First-principles data

HSE predicts that Sr2CuO4 in I4/mmm (at 4 GPa) has an atomic volume of 12.6 Å3/atom. PET-OMat-S+D3(BJ) (machine-learned potential) gives Lu4N2O3 in C2/m a bulk modulus B of 133 GPa. r²SCAN predicts that BaCaS2 in P63/mmc has an E_form of -2.40 eV/atom. HSE gives InAl3N3As in Pm (at 16 GPa) (remark: doubtful) a computed band-gap energy of 0.27 eV. GGA-PBEsol gives Zn5S2SeTe2 in C2/m a lowest zone-center optical phonon frequency (negative if imaginary) of -59.66 cm^-1. vdW-DF3-opt2 predicts that HfTiMoNi intermetallic in P4mm has an electronic density of states near the Fermi level (within about 0.2 eV) of 0.871 states/eV per atom. GGA-PBEsol gives ScO2 in P-1 (+3% uniaxial strain along [001], other dimensions held) an electronic density of states near the Fermi level (within about 0.2 eV) of 0.315 states/eV per atom, a ΔE vs. the undeformed cell of 6.200 meV atom⁻¹ and a stress along the uniaxial loading direction (positive for tension) of 5.838 GPa. HSE06+D3(BJ) predicts that PtSnSe4 in C2/m has a computed band-gap energy of 0.38 eV.